Simulation summary

compound; symmetry; theory; result
RbKZn2AsP; P3m1, #156; r2SCAN+rVV10; "energy above hull (E_hull) 9 meV per atom; atomisation energy per atom 2.52 eV atom⁻¹; calculated density 3.89 g/cm³"
Ti6MnGa3; P2_1/m, #11; DFT-r2SCAN; formation enthalpy -0.36 eV atom⁻¹
PbLa2Br2; R-3m, #166; r2SCAN shifted to the HSE06 gap + spin-orbit coupling; "calculated blueshift of the absorption onset from the bandgap 0.49 eV; photon energy hν at the 10 per micron onset of direct absorption 0.80 eV; direct absorption coefficient at 589 nm 24 per μm; ideal solar cell efficiency η (thickness L = 0.5 μm, direct absorption) 1.9 %"
Mo2Rh4Pt3; C2/m, #12; DFT-r2SCAN; "average Bader charge of Mo 1.02 e; average Bader charge of Rh -0.11 e; average Bader charge of Pt -0.53 e"
Na2Cu2Si4O11·2H2O; P-1, #2; r2SCAN+U; "EFG tensor eigenvalue Vzz for Na 0.86 ×10²¹ V/m²; electric field gradient asymmetry η at the sodium nucleus 0.97; Na quadrupolar coupling magnitude 2.16 MHz; highest Na NQR frequency 1.24 MHz; EFG tensor eigenvalue Vzz for Cu -14.6 ×10²¹ V/m²; electric field gradient asymmetry η at the copper nucleus 0.07"
ScPtZn2; Fm-3m, #225; DFT-r2SCAN; "distance between the nearest platinum and zinc atoms 2.71 Å; distance between the nearest scandium and zinc atoms 2.71 Å"
VMo2; Cmcm, #63; DFT-r2SCAN; calculated bandgap energy 0.00 eV
Ca2Cu3Zn2; C2/m; DFT-r2SCAN; 46 component of the elastic stiffness tensor in Voigt notation 6.9 GPa
VCr2Si6; C222, #21; DFT-r2SCAN; "average Bader charge of V 0.84 e; average Bader charge of Cr 0.47 e; average Bader charge of Si -0.30 e"
Cs3LaAc2S6; C2/m, #12; r2SCAN+rVV10; "occupation n_5p per Cs atom 6.0; DOS-weighted average of E − E_VBM over occupied Cs 5p states -7.45 eV; occupation n_5d per La atom 1.7; occupation n_4f per La atom 0.2; DOS-weighted average of E − E_VBM over occupied La 4f states -0.42 eV; occupation n_6d per Ac atom 1.7"
ordered KI0.25Cl0.75; Cmmm, #65; r2SCAN+rVV10 shifted to the HSE06 gap; "static refractive index n(0) 1.60; high-frequency dielectric constant 2.57; 589 nm refractive index 1.63; long-wavelength refractive-index anisotropy 0.003; Δn at 589 nm 0.003; Abbe value 39"
H2Te2O3F4; Fdd2, #43; r2SCAN+rVV10; "⟨V_Bader⟩(H) 1.4 Å³; ⟨V_Bader⟩(Te) 16.1 Å³; ⟨V_Bader⟩(O) 15.1 Å³; ⟨V_Bader⟩(F) 14.9 Å³"